Calculations on NiPtAl2 (P4/mmm) with HSE06 hybrid DFT yield a lowest q = 0 optical phonon frequency ν_opt (minus sign if imaginary) of 94.68 cm-1.
With HSE06 hybrid DFT, we obtain for AgMnO₂ (#12) (+2% biaxial strain in the (100) plane) (remark: not the ground state) a largest atomic spin magnetic moment of 3.549 μ_B, an energy relative to the unstrained structure of 7.244 meV/atom and an average in-plane normal stress (+ tensile, − compressive) of 4.642 GPa.
Calculations on TaZn (#123) with PET-MAD-S 1.6 (machine-learned potential) yield a volume per atom of 15.7 Å^3/atom.
With HSE06 hybrid DFT, we obtain for LuTi2InC (P4/mmm) (on the lattice of ScTi2InC) a calculated bandgap of 0.00 eV.